First-principles data

La2ScLuO6 (space group Pm) | PBEsol | average Sc-site bond length (7 nearest neighbors): 2.400 angstrom